Sr2AlNbO6 in Fm-3m, +3% uniaxial strain along [111] by DFT (PBEsol) → calculated smallest direct gap 2.935 eV
Mo₃S₅Te in No. 157 by r2SCAN+rVV10 → lowest optical phonon at the zone centre (negative if imaginary) -73.08 cm⁻¹